Simulation summary

| Compound | Space group | System | Functional | Remark | Result |
|---|---|---|---|---|---|
| W on Ru's site in amorphous Ru37Ta37N26 | - | mean over sites | PBEsol on r2SCAN geometries | not checked against measurements; a learned potential made the glass; only 2 sites gave a value; sites were chosen for an easy hop of the host's atom | dopant–vacancy pair binding energy, adjacent Ru vacancy, positive if attractive 0.12 eV; ΔE‡ for the hop into a neighboring Ru vacancy 0.99 eV; ΔE_a vs Ru self-diffusion, vacancy hop (barrier difference − binding) -0.52 eV |
| CoSi2(111) (bare, Si-Co-Si termination) | - | O atom (bonded to S, and to Si of the surface; one of 2 alike) of intact adsorbed SO2, coverage 0.91 per nm² | RPBE ΔSCF on r2SCAN+rVV10 geometries | not checked against measurements | O 1s XPS chemical shift referenced to O bonded to S in the free SO2 molecule after addition of the adsorbate-free surface's work function -3.50 eV |
| amorphous In-Ga-Zn oxide (In:Ga:Zn = 4:2:3) | - | In atom (bonded to 6 O; 2.98 Å from the defect) at interstitial H (charge -1; as H on metal; nearest metals Zn at 1.6 Å, In at 2.1 Å, In at 2.9 Å, In at 3.0 Å and In at 3.1 Å) | r²SCAN | not checked against measurements; a learned potential made the glass; usually not the lowest form at this charge; without the cell's charged background, about 0.2 eV higher per unit of positive charge; with the core hole its sign may differ | initial-state In 1s core-level shift (CLS) from the mean In binding energy in the defect-free film 0.12 eV; ΔE_B(In 1s, initial state) with respect to the same site in the defect-free cell 0.08 eV |
| clean AlN(10-10) | - | band of the N-H stretch of NH bonded to Al and N (one mode per cell) at the reacting site after the step N2H4(g) → N2H3* + H* (at two bonded surface atoms (bare Al and bare N)), 1.2 nm² cell | PBEsol | the product may have lower forms | harmonic vibrational frequency 3411 1/cm |
| O-terminated TiN(111) with 1 ML O on the sites of the next N layer and H on 1/3 of the O atoms | - | (dimethylamino)trimethylsilane adsorbed, 0.93 nm² cell | transition-state theory on r2SCAN+rVV10 | not checked against measurements | Arrhenius parameter E_a of molecular desorption at 250 °C 1.14 eV; log10(A_des / s⁻¹) for molecular desorption at 250 °C 18.3; log10 k_des (k_des in s⁻¹) for desorption of the intact molecule at 150 °C 4.7; log10 k_des (k_des in s⁻¹) for desorption of the intact molecule at 250 °C 7.3; log10 k_des (k_des in s⁻¹) for desorption of the intact molecule at 350 °C 9.1; log10 k_des (k_des in s⁻¹) for desorption of the intact molecule at 450 °C 10.3 |
| interstitial H in a-InGaZnO4 at a reduced density of 5.24 g/cm³ | - | 168-atom sample no. 7, Fermi level at the conduction band minimum, against ½H2 | r²SCAN | a learned potential made the glass; the activation energy is too high, to judge by measurements | ΔE_f(min) + ΔE_m(long-range) for charge state +1 0.09 eV |
| gas-phase reaction ZrMe3 → ZrMe2 + Me | - | - | a collision-limit estimate on CCSD(T)//PBE0-D3(BJ) | not checked against measurements; a ground state's spin is unsure | log10 k_∞ (s⁻¹), upper bound, 200 °C -17.1; log10 k_∞ (s⁻¹), upper bound, 300 °C -11.1; log10 k_∞ (s⁻¹), upper bound, 400 °C -6.9 |
| gas-phase OH⁺ formation via e⁻ + NiO(OH) → NiO + OH⁺ + 2e⁻ | - | - | PBE0-D3(BJ)//ωB97X-D3(BJ) | not checked against measurements | thermochemical threshold at 0 K 16.46 eV |
| GaN, layered hexagonal, buckling suppressed by constraint, Sc dopant on 66.7% of cation sites | - | stress-free, one quasi-random Sc32Ga16N48 cell | r²SCAN | not checked against measurements | total energy relative to the wurtzite structure 12.9 meV per formula unit |
| amorphous mixed oxide of indium, gallium and zinc in the atomic proportions 3:1:1 | - | O atom (neighbours Ga at 1.85 Å (which has 4 O), Zn at 1.95 Å (4 O), In at 2.24 Å (6 O), In at 2.30 Å (5 O)), defect-free, quenched sample 4, 1 eV broadening, energy scale calibrated to ZnO's measured peak | LAK with a full core hole on r2SCAN geometries | such values missed their lab check; a learned potential made the glass | O K-edge onset energy (σ = 0.25 Mb) 532.17 eV; intensity-weighted mean energy of the O K-edge absorption (528–548 eV) 538.66 eV; O K-edge XAS peak position (1st of 4 peaks) 534.8 eV; O K-edge photoabsorption peak location (no. 2 of 4) 537.4 eV; hν at O K-edge XAS peak 3 of 4 540.3 eV; energy of the 4th of 4 peaks in the oxygen K-edge X-ray absorption spectrum 547.1 eV |
| Rh substituting for one Sc atom at a depth of 4.9 Å in Al/Sc-terminated Al3Sc(111) | - | - | rev-vdW-DF2 | - | z(Rh) − z(top atoms of clean surface) -4.53 Å; Rh displacement from the ideal lattice site 0.62 Å; d_min(Rh–Al) 2.52 Å; net Bader charge of Rh -2.43 e; Δr_max (host atoms) 0.16 Å |
| Si | Fd-3m | cleavage through a sheet of N on Si sites in the (111) plane, 1.95 N per nm² or 1 per 4 primitive cells of the plane, neutral cell, cut between atomic planes 2.36 Å apart | r²SCAN | - | unrelaxed separation energy at an opening displacement of 0.25 Å 0.304 J/m^2; unrelaxed separation energy at an opening displacement of 0.45 Å 0.755 J/m^2; unrelaxed separation energy at an opening displacement of 0.49 Å 0.851 J/m^2; unrelaxed separation energy at an opening displacement of 0.65 Å 1.229 J/m^2; unrelaxed separation energy at an opening displacement of 0.9 Å 1.748 J/m^2; unrelaxed separation energy at an opening displacement of 1.4 Å 2.485 J/m^2 |
| Nb single atom on pristine GaS monolayer, free-standing | - | at the transition state for passing through | r2SCAN+rVV10 | the top is a crossing of two electronic states; the highest hop lies on one face, not in the crossing | absolute out-of-plane displacement from the sheet mid-plane 3.75 Å; net Bader charge of Nb 0.76 e; shortest Nb–S distance d_min 2.48 Å; shortest Nb–Ga distance d_min 2.69 Å; sheet deformation energy 0.32 eV |
| bilayer of WSSe (S-W-Se from the bottom) on MoSSe (S-Mo-Se from the bottom) in AbA CbC stacking | - | sites lettered from the bottom, anions in capitals, strained to a common lattice | rev-vdW-DF2 | not checked against measurements; sensitive to the choice of valence shells | relative energy with respect to AbA BaB stacking 20.90 meV per unit cell; vdW gap d_vdW (atomic plane to atomic plane) 3.196 Å |
| La in place of Hf at the 180° domain wall on (010) in polar orthorhombic (Pca21) HfO2 | - | with the tetragonal pattern kept and the polar layers in register, at -1% biaxial strain across the polar axis, charge -1, defect at (0, 0, 0) of the non-polar parent's cell, one defect per 53 Å² of wall | PBEsol on r2SCAN+rVV10 geometries | not checked against measurements; the wall slides freely from some places; uncorrected for its images' field, which can attract the wall | defect–domain-wall binding energy (positive = attractive) 0.265 eV |
| gas-phase ion-pair formation e⁻ + ScHEt2 → ScEt2⁺ (rearranged) + H⁻ + e⁻ | - | - | ωB97M-V//ωB97X-D3(BJ) | not checked against measurements | thermochemical threshold at 0 K 7.78 eV |
| 4H-SiC | P63mc | N on C's site next to interstitial N, 4H polytype, charge 0, Cs symmetry, atom: the other of the defect's two N, with 1 N and 2 Si as neighbours | r²SCAN | - | Einstein frequency along the stiffest axis (all other atoms fixed) 990 1/cm; middle principal Einstein frequency of the atom with the rest of the lattice held fixed 916 1/cm; ν̃_E (softest axis, all other atoms fixed) 340 1/cm |
| Ni in place of one Si atom in the top plane of the Ru/Si-terminated CsCl-type RuSi(110) surface | - | - | r2SCAN+rVV10 on rescaled rev-vdW-DF2 geometries | the same calculation in rev-vdW-DF2 missed its lab check on pure metals | energy of substituting an atom from ferromagnetic solid nickel for silicon, with the removed atom going to solid silicon 1.84 eV; energy change on moving the impurity to this site from an equivalent site 4.2 Å below the surface 0.37 eV |
| Ru(acac)3 adsorbed on W(110), with half a layer of O in threefold hollows (2×1) | - | coverage 0.59 per nm², intact | rev-vdW-DF2 | not checked against measurements; partly dissociated, with a bond stretched by over 18% | electronic adsorption energy ΔE_ads, exothermic negative -1.92 eV |
| reaction Si2H6* + I* → SiH3SiH2* + HI* on Si-terminated TaSi2(10-12) precovered with 6.5 I per nm² | - | 1.53 nm² cell | optB88-vdW//rev-vdW-DF2 | the same calculation in rev-vdW-DF2 missed its lab check on clean surfaces' barriers; the surface itself rearranges; an adsorbed state may be short-lived; the barrier may be too high, as the path starts above the reactants' lowest state; the layer rearranges into a higher form than its reference, and a lower one may exist; the search may have missed a lower arrangement of the layer; only an estimate, as no saddle converged | activation energy E_a (reference: reactants adsorbed separately) 2.90 eV; transition-state energy relative to the separately adsorbed products 2.04 eV |
| CaNiGa2 | Cmcm | r2SCAN structure, axes a < c < b | r2SCAN with spin–orbit coupling | - | areal ballistic conductance for transport normal to the (111) plane 0.611 ×10¹⁵ S/m² |
| an O vacancy with added NH near the interface of amorphous Al2O3 on amorphous InGaZnO4 | - | 1.5 Å into the amorphous InGaZnO4 from interface 1 | HSE06 | one site in one model; the passivant doesn't stay bonded at the defect | net spin moment, q = +4 2 μ_B; maximum Hirshfeld spin moment on a single atom (N), charge state +4 1.00 μ_B |
| Sb-substituted wurtzite GaN (4.17% cation-site substitution) | - | stress-free, one quasi-random Ga46Sb2N48 cell | LDA | not checked against measurements | a-axis length 3.169 Å; unit-cell parameter c 5.185 Å |
| bond breaking in a free IrS molecule to give neutral Ir and S atoms | - | - | B2GP-PLYP-D3(BJ)//ωB97X-D3(BJ) | not checked against measurements; includes a large, rough spin-orbit shift | BDE at 0 K 4.34 eV |
| clean Ru(0001) single-crystal surface | - | ordered monolayer of the phosphonic acid C4H11O3P (R-PO(OH)2 → RPO3* + H2, R = butyl) | rev-vdW-DF2 | this kind of calculation missed its lab check | packing density with the lowest energy per molecule among 3.17, 3.97 and 4.54 3.97 molecules/nm² |
| CO2 on CO-precovered Mo(110) (10.7 CO/nm²) | - | 1.12 nm² cell | r2SCAN+rVV10//rev-vdW-DF2 | the same calculation in rev-vdW-DF2 missed its lab check on clean surfaces | adsorbate binding energy (negative = attractive) -0.17 eV |
| gas-phase reaction TeH(OEt) → TeH2 + MeCHO | - | - | r2SCAN-D4//PBE0-D3(BJ) | not checked against measurements | enthalpy of activation at 298 K (one step) 225.6 kJ mol⁻¹ |
| Si dangling bond (Ge, O, Si back bonds) near the interface in HfO2/SiO2/Si0.5Ge0.5(001) strained to match Si | - | 0.7 Å into the Si0.5Ge0.5 from interface 1, the upper (001) face of Si0.5Ge0.5 against SiO2, total charge 0, reaction: Si• + H2 → Si-H + H | r²SCAN | one path at one site in one model; the released atom ends up bonded, not free; the same calculation in HSE06 missed its lab check | ΔE‡ (forward) 0.85 eV; reverse energy barrier 0.67 eV; E_FS − E_IS 0.19 eV |
| hydroxylated m-HfO2 (001) surface, bridging OH density 7.6 nm⁻² | - | etch step *Hf + *OH + HCl(g) + H2O(g) → *Hf-Cl + H2O(g) + H2O(g) (HCl turning OH into H2O, with H2O as the proton's relay), 1.06 nm² cell | rev-vdW-DF2//r2SCAN+rVV10 | not checked against measurements; a better way to the gas may need less; no saddle was found | overall barrier including desorption (largest rise from any state to a later one) 1.79 eV |
| P-doped 4H-SiC (P6₃mc, 1.56% of Si sites substituted, 7.6×10²⁰ cm⁻³) | - | periodic array of neutral dopants, site beside 4 C (quasi-cubic), at the undoped r2SCAN lattice, site symmetry 3m, no spin-orbit coupling | LAK on r2SCAN geometries | the same calculation in HSE06 missed its lab check; another form is close in energy, and other methods may prefer it | theoretical doping-induced change in the separation of the host-like conduction and valence band edges -0.037 eV |
| first transition state in Sc2O3 etching by aqueous HF with H3O⁺, modeled as Sc-O bond breaking in the ScF2(H2O)-OSc(OH)2(H2O) cluster | - | 3 further explicit waters, etchant at 1 mol/L, its parts already together, a path on which the metal first binds the new group; at this point: Sc-F forms | ωB97M-V/SMD//B3LYP-D4 | - | Sc-O Wiberg bond order (bond to the leaving group) 0.51; q_IAO(central Sc) 1.51 e; IAO partial charge of the leaving oxygen atom -0.82 e; Wiberg bond order of the Sc–F bond being formed 0.07 |
| MgNiGe | Pnma, no. 62 | r2SCAN structure, axes b < a < c | LAK + Boltzmann transport with a constant mean free path | the same calculation in r2SCAN missed its lab check; the mean Hall coefficient's sign depends on the scattering that is assumed; so anisotropic that a polycrystal's value can lie far from the mean | ordinary Hall coefficient for B ∥ a and ω_cτ ≪ 1 at 295 K (R_H < 0 for electrons) -0.969 ×10⁻¹⁰ m³/C; initial slope dρ_H/dB of the ordinary Hall resistivity for B ∥ b at 295 K (negative if electron-like) -0.063 ×10⁻¹⁰ m³/C; ordinary Hall resistivity per unit field ρ_H/B at 295 K for weak B along c (negative for electron-like conduction) -0.264 ×10⁻¹⁰ m³/C; orientationally averaged weak-field ordinary Hall coefficient at 295 K -0.432 ×10⁻¹⁰ m³/C |